| crystal | system | method | remark | result |
|---|---|---|---|---|
| a-Ta2O5 with a surface OH coverage of 4.7 per nm² | reaction SiMe3(NMe2) → SiMe3* + NMe2* (SiMe3(NMe2) = (dimethylamino)trimethylsilane), slab cell with a surface area of 1.27 nm² | r2SCAN+rVV10 | not checked against measurements; one patch of a glass that a learned potential made; the slab has a lower form | reaction energy from the separated reactants to the adsorbed products -1.34 eV |
| epsilon-Au3In | a < b setting | LAK | not checked against measurements | SF, summed over both spins 32.8 Å⁻²; Fermi velocity averaged over the Fermi surface 13.8 ×10⁵ m/s; N(EF) 0.280 states/(eV atom) |
| pristine (111) face of Cu2O | ordered monolayer of the alcohol C18H38O (R-OH → RO* + H*, R = octadecyl, H* on a surface anion), molecular coverage 4.84 nm⁻², 3 per periodic cell | rev-vdW-DF2 | a non-stoichiometric surface may be more stable; not every molecule is bonded to the surface; protons moved, so the layer isn't quite the equation's product; includes a rearrangement of the surface | number of gauche torsions along the tails, Ng 0 per cell; average number of molecule–surface bonds 0.67 per molecule; average O(molecule)–Cu(surface) bond distance 1.93 angstrom |
| MoCl5 adsorbed on Mo(110) precovered with 8.0 Cl per nm² | 1.12 nm² cell | r2SCAN+rVV10//rev-vdW-DF2 | the same calculation in rev-vdW-DF2 missed its lab check on clean surfaces; the layer rearranges into a higher form than its reference, and a lower one may exist; an adsorbed state may be short-lived; it may split as it lands; it binds differently on the clean surface | ΔE_ads relative to the clean surface (positive = weaker adsorption) 5.34 eV |
| OH-terminated 4H-SiC(0001) (one OH per surface Si atom) | F atom (bonded to Hf; accepting an H bond from O; one of 3 alike) of intact adsorbed HfF4, surface coverage 1.02 nm⁻² | PBEsol ΔSCF on r2SCAN+rVV10 geometries | not checked against measurements; an idealized termination | ΔBE(F 1s) vs. F bonded to Hf in HfF4(g) -3.38 eV |
| OH-covered wurtzite CoO(0001) (5.7 bridging OH/nm²) as a model for the native oxide on Co | reaction Ru(EtCp)2 → C14H17Ru* + H* (by C-H scission; Ru(EtCp)2 = bis(ethylcyclopentadienyl)ruthenium) at a full inhibitor layer of aniline (bound by aniline + OH* → C6H6N* + H2O; 3.6 per nm²), slab cell with a surface area of 1.40 nm² | r2SCAN+rVV10 | an unconfirmed saddle | reacting H-O distance at the transition state 1.15 angstrom; reacting C-Co distance at the transition state 2.18 angstrom; reacting C-H distance at the transition state 1.52 angstrom; reacting O-Co distance at the transition state 2.75 angstrom |
| ZnO (P63mc) with Ca on 6.25% of the Zn sites (2.6×10²¹ cm⁻³) | periodic array of neutral dopants, at the undoped r2SCAN lattice, site symmetry 3m | DFT-r2SCAN | not checked against measurements | average Ca nearest-neighbor distance 2.159 angstrom; shortest Ca nearest-neighbor distance 2.147 angstrom; longest Ca nearest-neighbor bond length 2.196 angstrom; displacement of the Ca atom from its ideal lattice site 0.06 angstrom; avg. NN bond length of the replaced host atom (undoped) 1.973 angstrom |
| Cu vacancy on Al-terminated θ-CuAl2(001) | lowest-energy termination, no surface reconstruction | PBEsol + transition-state theory with r2SCAN vibrations | the same calculation in r2SCAN missed its lab check on pure metals' adatoms; its lowest form is Al vacancy plus Al on Cu's site | log10 of the defect diffusion coefficient in cm²/s at 300 °C -8.3; log10 of the surface mass-transport diffusivity δD (cm³/s) at 100 °C, stoichiometric crystal -30.5; log10 of the surface mass-transport diffusivity δD (cm³/s) at 300 °C, stoichiometric crystal -22.8; log10 of the surface mass-transport diffusivity δD (cm³/s) at 400 °C, stoichiometric crystal -20.7 |